Calculated properties

According to r²SCAN, Pb3Sn2HgS6 [P4mm, no. 99] (0.5 GPa) has an a of 4.119 Å, a unit-cell edge length c of 17.58 Å, a ρ_calc of 6.972 g/cm3, an avg. NN distance rNN of 2.860 Å and a mean bond length between the Hg site and its 2 nearest neighbours of 2.903 Å. According to PBE0@PBE, NaLiSe [F-43m, no. 216] ((001) biaxial strain, ε = -0.75%) has a theoretical Eg^dir of 4.071 eV.